(CH3)2NNH2(a) → N(CH3)2(a) + NH2(a) on the molybdenum (110) surface was studied in optB88-vdW//rev-vdW-DF2 (remark: not checked against measurements), where its reaction energy (each species adsorbed separately) equals -2.35 eV.

the dissociation of adsorbed BN into adsorbed B and N on Al-terminated Al3Ta(110) was studied in RPBE//rev-vdW-DF2 (remark: not checked against measurements), where its reaction energy (each species adsorbed separately) equals 1.56 eV.

The reaction O-H* + O-Ru(C5H5)* → (O)2Ru* + CpH (later ligand exchange; following O-H* + RuCp2 → O-Ru(C5H5)* + CpH; the grafted Ru is bonded to one O and one OH of the surface) on OH-covered a-SiO2 with 4.1 OH nm⁻² (1.45 nm² supercell) was studied in RPBE//r2SCAN+rVV10 (remark: not checked against measurements; may be largely strain; one patch of a glass that a learned potential made), where its reaction energy (to the separated products) equals 2.95 eV, its reaction energy (to the adsorbed products, before desorption) equals 0.95 eV and its desorption energy of the gaseous product equals 2.00 eV.

Within optB88-vdW//rev-vdW-DF2, the elementary step Al(N(CH3)2)3Cl* → Al(N(CH3)2)2Cl* + N(CH3)2* over the Al–Ni-terminated (110) surface of NiAl (remark: this method puts whole depositions too far uphill) is found to have a reaction energy (each species adsorbed separately) of -0.47 eV.

Within r2SCAN+rVV10, the reaction C(CH3)3* → H* + CH2C(CH3)2(g) (β-hydride elimination; the group's β H atom goes to the Ge atom that bore the alkyl) at the two atoms of one dimer (Ge-C(CH3)3 and Ge-H) on otherwise H-covered Si(001)-2×1, with its top layer of Ge (2.36 nm² cell) (remark: not checked against measurements) is found to have a reaction energy (to the separated products) of 1.29 eV.

Within r2SCAN+rVV10, the reaction MoO2Br2 → MoO2Br* + Br* on amorphous Al2O3 film surface with an areal OH density of 7.2/nm² (surface cell area 1.11 nm²) (remark: not checked against measurements; one patch of a glass that a learned potential made; other bonds change too; the slab has a lower form) is found to have a reaction energy (from the separated reactants to the adsorbed products, with the surface annealed) of -1.58 eV.

The reaction PhNMe2 → C8H10N* + H* (by C-H scission; PhNMe2 = N,N-dimethylaniline) on clean W(110) surface (surface cell area 1.13 nm²) was studied in optB88-vdW//r2SCAN+rVV10 (remark: not checked against measurements), where its reaction energy (from the separated reactants to the adsorbed products) equals -3.47 eV.

Within r2SCAN+rVV10//rev-vdW-DF2, CH3CH2CH2CH3* decomposition to CH3CH2CH2CH2* + H* on the Si termination of C49-TiSi2(021) in the a < c < b cell setting (remark: not checked against measurements) is found to have a reaction energy (each species adsorbed separately) of -0.69 eV.

Within optB88-vdW//rev-vdW-DF2, the loss of one H atom from adsorbed CH3C(CH)C(CH2)(CH3)O to the Ru(0001) surface, leaving CH3C(C)C(CH2)(CH3)O* and H* (remark: not checked against measurements) is found to have a reaction energy (each species adsorbed separately) of -0.53 eV.

Within r2SCAN+rVV10, the reaction Si-N + H2S → Si-SH + H-N of one molecule with one Si-N bond in hydrogenated amorphous silicon carbonitride (SiCN:H) with 39% H (modelled as Si36N22C28H54) (at one 1.77 Å bond picked for a low transition state, with the attacked Si bonded to 2 N and 2 C, and the leaving N to 1 H and 2 Si at angles of 116° and 118° to the bond) (remark: this method missed its lab check on reaction energies; the glass is a bond-switching model; the attacked bond doesn't fully break) is found to have a reaction energy (from the free gas and the empty glass, negative if favourable) of -0.40 eV.

the reaction Ni(dmap)2* + H* → Ni(dmap)* + Hdmap* on Ni(111) (Hdmap: 1-dimethylamino-2-propanol, dmap: 1-dimethylamino-2-propoxide) was studied in optB88-vdW//rev-vdW-DF2 (remark: this method puts whole depositions too far uphill), where its reaction energy (each species adsorbed separately) equals 0.41 eV.

Within optB88-vdW//rev-vdW-DF2, the loss of one H atom from adsorbed AlHCl to the Cu(111) surface, leaving AlCl* and H* (remark: this method puts whole depositions too far uphill) is found to have a reaction energy (each species adsorbed separately) of -0.22 eV.

AlClI2(a) → AlClI(a) + I(a) on Al3Sc(111)-Al/Sc was studied in RPBE//rev-vdW-DF2 (remark: this method puts whole depositions too far uphill), where its reaction energy (each species adsorbed separately) equals -0.26 eV.

Within RPBE//rev-vdW-DF2, the reaction CH2CHCH* + O* → CHCHCH* + OH* on the Rh(211) surface (remark: not checked against measurements) is found to have a reaction energy (each species adsorbed separately) of -0.23 eV.

Within HSE06-D3(BJ)//r2SCAN+rVV10, the reaction Cl* + H* → HCl(g) (recombinative desorption) at an atom of a step's edge and the lower terrace's nearest (Si-Cl and C-H) on otherwise H-covered 4H-SiC(000-1) with bilayer steps (2.62 nm² cell) (remark: not checked against measurements) is found to have a reaction energy (to the separated products) of 4.81 eV, a reaction energy (to the adsorbed products, before desorption) of 4.30 eV and a desorption energy of the gaseous product of 0.51 eV.

Within optB88-vdW//rev-vdW-DF2, the reaction Ni(dmap)2* → Ni(CH3N(CH3)CH2C(CH3)O)(dmap)* + H* on Ni/Si-terminated NiSi(111) (dmap: 1-dimethylamino-2-propoxide) (remark: this method puts whole depositions too far uphill) is found to have a reaction energy (each species adsorbed separately) of -1.70 eV.

Within HSE06-D3(BJ)//r2SCAN+rVV10, the reaction O-H* + HfCp(OMe)3 → O-Hf(OMe)3* + CpH (HfCp(OMe)3 = (cyclopentadienyl)trimethoxohafnium) on β-Si3N4(0001) with 6.0 OH and 6.0 NH per nm² (1.50 nm² cell) (remark: not checked against measurements; the slab has a lower form) is found to have a reaction energy (from the separated reactants to the adsorbed products) of -0.82 eV, a reaction energy (from the separated reactants to the separated products) of -0.52 eV, a reaction energy (from the separated reactants to the separated products, with the surface annealed) of -0.70 eV and a desorption energy of the gaseous product of 0.30 eV.

Within rev-vdW-DF2, the reaction Ti(CH3CH(CH2)CH3)(N(CH3)2)2Cl* + H* → Ti(N(CH3)2)2Cl* + CH3CH(CH3)CH3* on Al-terminated Al3Ti(110) (remark: this method puts whole depositions too far uphill) is found to have a reaction energy (each species adsorbed separately) of -0.97 eV.

Within r2SCAN+rVV10//rev-vdW-DF2, the surface reaction AlI2* → AlI* + I* on the Al-terminated γ-TiAl(110) surface (remark: this method puts whole depositions too far uphill; the slab's lower magnetic state isn't used) is found to have a reaction energy (each species adsorbed separately) of 0.19 eV.

SiHI2* ⟶ SiHI* + I* at the Si-terminated (011) facet of IrSi (lattice constants b < a < c) was studied in r2SCAN+rVV10//rev-vdW-DF2 (remark: not checked against measurements), where its reaction energy (each species adsorbed separately) equals -0.51 eV.

Within optB88-vdW//rev-vdW-DF2, the reaction CH2CH* + O* → CH2C* + OH* on the Co(0001) surface (remark: not checked against measurements) is found to have a reaction energy (each species adsorbed separately) of -0.01 eV.

CNH(a) → CN(a) + H(a) on CoAl(110)-Al/Co was studied in rev-vdW-DF2 (remark: not checked against measurements), where its reaction energy (each species adsorbed separately) equals -0.46 eV.

Within HSE06-D3(BJ)//r2SCAN+rVV10, the reaction Ru(dmpd)2 → C14H21Ru* + H* (by C-H scission; Ru(dmpd)2 = bis(2,4-dimethylpentadienyl)ruthenium) on amorphous WO3 with 4.1 OH per nm² (a model of tungsten's native oxide) (1.46 nm² cell) (remark: not checked against measurements; its electronic state is in doubt; one patch of a glass that a learned potential made) is found to have a reaction energy (from the separated reactants to the adsorbed products, with the surface annealed) of 0.42 eV.

the reaction Ru(cyclo[CCHCHCHCH])(Cp)* → Ru(Cp)* + cyclo[CCHCHCHCH]* on Ru/Si-terminated CsCl-type RuSi(110) was studied in rev-vdW-DF2 (remark: this method puts whole depositions too far uphill), where its reaction energy (each species adsorbed separately) equals 0.43 eV.